Calculated properties

We ran HSE06 on r2SCAN geometries on an O atom (bonded to 3 In; 3.04 Å from the defect) at an O vacancy with one H 3.8 Å away (charge -1; as H on metal; the missing O was bonded to 3 In; the metals nearest to the vacant site are In at 1.8 Å, In at 1.9 Å, In at 2.2 Å, In at 3.5 Å and In at 3.5 Å) in In$_2$O$_3$ in the amorphous state (remark: such values missed their lab check; a learned potential made the glass; it may ionize in a larger cell; metals trap two of the electrons, and in HSE06 such forms are almost never as stable as charge +1) and found that its ¹⁷O NMR quadrupolar coupling parameter C_Q is 5.63 MHz. We ran transition-state theory on RPBE//r2SCAN+rVV10 on the reaction O-VO(OiPr)2* + H2O + H2O → O-VO(OH)(OiPr)* + iPrOH + H2O (co-reactant's ligand exchange; following O-H* + VO(OiPr)3 → O-VO(OiPr)2* + iPrOH; the grafted V is bonded to one O of the surface) on α-cristobalite SiO$_2$(101) terminated by 4.9 non-geminal single silanol groups per nm² (1.63 nm² cell) (remark: r2SCAN+rVV10 missed its lab check on barriers; a higher saddle may lie on the way) and found that its log k (base 10, s⁻¹) referenced to the adsorbed state, T = 100 °C is -5.7, its log k (base 10, s⁻¹) referenced to the adsorbed state, T = 200 °C is -2.1, its log k (base 10, s⁻¹) referenced to the adsorbed state, T = 300 °C is 0.2 and its log k (base 10, s⁻¹) referenced to the adsorbed state, T = 400 °C is 1.8. We ran HSE06 on interstitial C near the interface of HfO2/SiO2 on Si(001) (model 2) (0.1 Å into the amorphous SiO2 from interface 3, the second interface of SiO2 with HfO2, bonded to 2 O + 1 Si at charge +2, bonded to 1 Hf + 1 O + 1 Si at charge -1) (remark: one site in one model; includes a wider rearrangement of the stack; this method missed its lab check) and found that its vertical trap level E$_T$ − E$_V$(Si) for charge -1 → 0 is -0.05 eV, its ionic relaxation energy in charge state 0 after a vertical transition from charge state -1 is 1.17 eV and its configuration-coordinate difference ΔQ between the 0 and -1 charge states is 3.8 amu^½ Å. We ran r2SCAN on HSE06 geometries on $\mathrm{Zn_{Ge}}$ in rutile germania (P4$_2$/mnm) (charge +1, spin 3/2, about C2h symmetry, nucleus: O with 2 Ge at 1.93 to 1.95 Å and 1 Zn at 2.06 Å, with the most spin, mean of 2 alike) and found that its nuclear quadrupole coupling constant of ¹⁷O is -4.97 MHz and its Voronoi atomic spin population ρ is 0.585 electrons. We ran r2SCAN on HSE06 geometries on Ag on Ti's site in tetragonal SrTiO3 (I4/mcm) (charge -1, spin 1, about C1 symmetry, nucleus: Ti with 6 O at 1.88 to 2.05 Å, 3.93 Å from the atom with the most spin, mean of 2 alike) (remark: hardly checked against measurements for such a metal; some of the distortion may be the host's own; in a test radical the isotropic part was over 25% off the all-electron value) and found that its isotropic hyperfine parameter a for ⁴⁷Ti is -5.41 MHz and its dipolar hyperfine constant T for ⁴⁷Ti (A∥ = a$_{iso}$ + 2T) is -1.14 MHz. When the reaction 3 MoF5(g) + 6 SiH3CH3(g) → Mo3Si(s) + 5 SiF3CH3(g) + 9 H2(g) + CH3(g) is calculated with CCSD(T) with measured sublimation enthalpies and rev-vdW-DF2's formation energy of the solid, the Δ$_r$H(298 K) is -24.40 eV. When the aqueous oxidation of the Ga-As bond of Ga(OH)2(H2O)-AsH2 (a cluster model of GaAs) by Cl2 (3 further explicit waters, etchant at 1 mol/L, multistep oxidation) is calculated with ωB97M-V/C-PCM//B3LYP-D4 (remark: this method missed its lab check; no saddle was found, so a constrained structure stands in for it; in ωB97M-V/SMD it lies below a neighboring minimum, so is no barrier from that side; includes the metal's uptake of water; the metal may hold too few waters), the relative Gibbs free energy of TS1 vs. separated reactants (As–Cl formation with Cl–Cl cleavage, 25 °C) is -4.1 kJ/mol. When fluorine in-diffusion at Cu(111) (the most weakly bound atom of an adsorbed layer of 5.9 F atoms/nm² (3 per cell), with the others left on the surface, from its most stable site on the surface to that up to 2.15 Å deep) is calculated with rev-vdW-DF2 + harmonic transition-state theory (remark: not checked against measurements; a lower route may have been missed; rough, as the saddle is mainly a motion of other atoms; the saddle leads to a state with another adatom moved), the log10 of the rate coefficient in 1/s at 200 °C is -12.1, the log10 of the rate coefficient in 1/s at 300 °C is -7.8 and the log10 of the rate coefficient in 1/s at 400 °C is -4.8. When an O atom (bonded to 3 In at 2.03 to 2.10 Å) in amorphous oxide of In and Zn in the atomic ratio 1:3 (defect-free, quenched sample 7) is calculated with LAK on r2SCAN geometries (remark: such values missed their lab check; a learned potential made the glass), the ¹⁷O NMR quadrupolar coupling parameter C_Q is 3.55 MHz. When an ordered monolayer of the thiol C11H25NS (R-SH → RS* + ½ H2, R = 11-aminoundecyl) on clean Ag(111) (3.97 molecules per nm², 2 per cell) is calculated with r2SCAN+rVV10 on rev-vdW-DF2 geometries (remark: not checked against measurements; without the metal adatoms that real thiolates bind), the reaction energy per molecule relative to the uncoated surface and gas-phase molecules (negative = favorable) is -1.85 eV. When interstitial H in Cu2O (Pn-3m) (charge 0, D2d symmetry) is calculated with HSE06 at r2SCAN's lattice, the average H–Cu bond length over 4 bonds to the defect H is 1.816 Å. We ran r2SCAN+rVV10//rev-vdW-DF2 on NH$_3$(a) + Cl(a) → NH$_2$(a) + HCl(a) on Ni$_2$Al$_3$(10$\bar{1}$1) (Al-terminated) (remark: not checked against measurements) and found that its energy change of the surface reaction, each species adsorbed on its own is 1.39 eV.